We ran HSE on Cs2KCoF6 [Fm-3m] and found that its calculated band-gap energy is 5.36 eV.
When Rb2FeVO5 [P21] is calculated with HSE, the calculated band-gap energy is 4.49 eV.